WC predicts that orthorhombic TiWPtCu (Pmmm) has a formation energy of -0.22 eV atom⁻¹.
optB88-vdW predicts that ScTi2Al4 (I4/mmm) has a formation energy of -0.43 eV atom⁻¹.